Simulation summary

DFT-HSE06 gives Ba substituting for La in La3Se4 (space group I-43d) (1 in 12) a substitution energy of -0.27 eV.

DFT-PBEsol gives Pd1 Pt2 Sb2 (space group R$\bar{3}$m, no. 166) a formation energy of -0.39 eV per atom.

vdW-DF-cx gives a (100) film of W2RuNi (about 8 Å thick ({110} on the underlying tetragonal axes), with Ir for the outermost Ni) a work function of 4.53 eV.

BEEF-vdW gives a palladium-for-iridium substitution (Pd$_{\mathrm{Ir}}$) in Ir2 Y5 (space group P$\bar{1}$, no. 2) (1/8 substitution) (remark: doubtful: it includes the strain energy of another functional's geometry) a substitution energy of 0.47 eV.